DFT results

AsS2Sc4Si (P2/m) by r2SCAN -> mean atomic volume 19.2 Å³/atom
GeSb2Sc6Se3 (C2/m) by r2SCAN -> D(E_F) with spin-orbit interaction 0.35 per eV per atom